Simulation summary

r2SCAN+U gives Cr1 Mg1 O6 Si2 (C2/c, No. 15) a nearest-neighbour Si–O distance of 1.58 angstrom, a nearest-neighbour Mg–O distance of 1.96 angstrom and a nearest-neighbour Cr–O distance of 2.02 angstrom.